First-principles data

We ran RPBE on diffusion of the interstitial O along the coincidence interface of C54 TiSi2(001) with Si-terminated 3C-SiC(111) (10.7° twist, 3:7 matching of 2D unit cells, 1.6% and 1% strain on the SiC side, axes a, b, c in order of increasing length) (remark: the same calculation in r2SCAN missed its lab check; an idealized interface) and found that its ΔEm ([110]) is 1.60 eV, its in-plane diffusion barrier normal to [110] is 1.60 eV, its excess migration barrier over bulk for the easiest direction is 1.25 eV and its migration barrier in the easiest direction minus the bulk's, plus the segregation energy is -1.02 eV.